Computed values

We ran DFT-PBEsol on the neutral Tl vacancy (6-fold site) in Tl5Te2Br (I4/mcm) (relative to the pure elements, supercell of 32 atoms) (remark: doubtful: a label or description may not fit the structure that was computed) and found that its defect formation energy is 0.81 eV.

We ran DFT-HSE06 on the neutral Hf vacancy (site 1 of 2) in Hf4AlC2Te (P-6m2) (relative to the pure elements, supercell of 32 atoms) (remark: doubtful: it includes the strain energy of another functional's geometry) and found that its defect formation energy is 3.91 eV.

We ran PET-MAD-S 1.6+D3(BJ) (machine-learned potential) on InGa3Se4 (P2/m) and found that its shear modulus (Hill average) is 17.82 GPa, its Young's modulus (Hill average) is 44.98 GPa and its Poisson's ratio (Hill average) is 0.262.

We ran DFT-PBEsol on V7Co6 (R-3m) and found that its volume is 11.5 Å³/atom.